According to r2SCAN+rVV10, monoclinic Cs2(SH)(SeH) (Pm, #6) has an atomic volume of 31.1 Å3/atom.

According to r2SCAN meta-GGA, orthorhombic Ta4InB4 (Cmcm, #63) has an E_f of -0.70 eV atom⁻¹.